- W at the Σ5 (001) twist GB in bcc Mo, areal solute density 1/0.99 nm⁻²: r2SCAN (remark: not checked against measurements) energy change on moving the solute from a substitutional site in bulk Mo to its most stable site on either fracture surface 0.01 eV